Calculated properties

At the PET-MAD (a learned potential) level, oxygen on a monolayer of Be on Ni(111) at -4.8% strain shows a O adsorption energy at 1/4 ML of -5.18 eV, a O adsorption energy from 1/4 to 1/2 ML of -5.24 eV, a O adsorption energy from 1/2 to 1 ML of -3.36 eV and a upright O vibration at 1/4 ML of 506 cm⁻¹.

According to PET-MAD (a learned potential), oxygen on a monolayer of Ta on W on Ta(110) has a O adsorption energy at 1/4 ML of -6.07 eV, a O adsorption energy from 1/4 to 1/2 ML of -5.77 eV, a O adsorption energy from 1/2 to 1 ML of -5.03 eV and a upright O vibration at 1/4 ML of 517 cm⁻¹.

According to r²SCAN (VASP, four layers), oxygen adsorbed on a single atomic layer of palladium on gold (111) has a O adsorption energy at 1/4 ML of -1.51 eV, a O adsorption energy from 1/4 to 1/2 ML of -1.12 eV and a O adsorption energy from 1/2 to 1 ML of 0.198 eV.

According to BEEF-vdW (VASP), oxygen on a monolayer of W on Ru(0001) at +1% strain has a O adsorption energy at 1/4 ML of -3.95 eV and a change in work function at 1/4 ML of 0.01 eV.

At the r²SCAN (our DFT code, free layers: 2, layers: 4, spin orbit: False) level, the +1%-strained Ti(1 ML)/Pt(111) surface with adsorbed oxygen shows a O adsorption energy at 1/4 ML of -6.95 eV and a change in work function at 1/4 ML of 0.04 eV.

At the the mean of r²SCAN and BEEF-vdW level, O/Fe(110) (ε = +10.8%) shows a O adsorption energy at 1/4 ML of -3.60 eV, a upright O vibration at 1/4 ML of 430 cm⁻¹ and an energy of swapping the top two layers under oxygen of 0.00 eV/atom.

At the r²SCAN (VASP, four layers) level, oxygen on a monolayer of Mo on Pt(111) at +7% strain shows a O adsorption energy at 1/4 ML of -4.92 eV, a O adsorption energy from 1/4 to 1/2 ML of -4.72 eV and a O adsorption energy from 1/2 to 1 ML of -4.10 eV.

At the BEEF-vdW (VASP) level, oxygen on a monolayer of Pd on Ru(0001) at +0.8% strain shows a O adsorption energy at 1/4 ML of -0.739 eV, a O adsorption energy from 1/4 to 1/2 ML of 0.0608 eV, a O adsorption energy from 1/2 to 1 ML of 1.24 eV and a upright O vibration at 1/4 ML of 412 cm⁻¹.

According to the mean of r²SCAN and BEEF-vdW, oxygen adsorbed on a single atomic layer of ruthenium on platinum (111) has a O adsorption energy at 1/4 ML of -3.12 eV, a O adsorption energy from 1/4 to 1/2 ML of -2.63 eV, a O adsorption energy from 1/2 to 1 ML of -2.31 eV, a change in work function at 1/4 ML of -0.03 eV, a upright O vibration at 1/4 ML of 397 cm⁻¹ and an energy of swapping the top two layers under oxygen of 0.41 eV/atom.

According to RPA (VASP), oxygen adsorbed on a single atomic layer of rhenium on tungsten (110) has a O adsorption energy at 1/4 ML of -3.39 eV.

According to PET-MAD (a learned potential), O on Be/Co/Be(0001) (ε = +4%) has a O adsorption energy at 1/4 ML of -5.36 eV, a O adsorption energy from 1/4 to 1/2 ML of -5.35 eV, a O adsorption energy from 1/2 to 1 ML of -3.98 eV and a upright O vibration at 1/4 ML of 492 cm⁻¹.

According to r²SCAN (our DFT code), O/Ag(111) (ε = -2%) has a O adsorption energy at 1/4 ML of -0.326 eV and a change in work function at 1/4 ML of 1.22 eV.

At the BEEF-vdW (Quantum ESPRESSO) level, oxygen on -4.8%-strained Fe_ML/Au/Ag(111) shows a O adsorption energy at 1/4 ML of -3.67 eV, a O adsorption energy from 1/4 to 1/2 ML of -3.06 eV, a O adsorption energy from 1/2 to 1 ML of -2.05 eV, a change in work function at 1/4 ML of 0.32 eV and a upright O vibration at 1/4 ML of 360 cm⁻¹.

At the r²SCAN (our DFT code, four layers) level, O/Ir(111) (ε = +3%) shows a O adsorption energy at 1/4 ML of -2.09 eV, a O adsorption energy from 1/4 to 1/2 ML of -1.57 eV, a O adsorption energy from 1/2 to 1 ML of -1.01 eV and a change in work function at 1/4 ML of 0.014 eV.

At the r²SCAN (VASP, four layers) level, oxygen adsorbed on a single atomic layer of technetium on ruthenium (0001) shows a O adsorption energy at 1/4 ML of -3.84 eV, a change in work function at 1/4 ML of 0.15 eV and a upright O vibration at 1/4 ML of 534 cm⁻¹.

According to r²SCAN (our DFT code), oxygen on -4.9%-strained Ni_ML/Cu/Ru(0001) has a O adsorption energy at 1/4 ML of -2.82 eV, a O adsorption energy from 1/4 to 1/2 ML of -2.12 eV, a O adsorption energy from 1/2 to 1 ML of -0.723 eV and a upright O vibration at 1/4 ML of 477 cm⁻¹.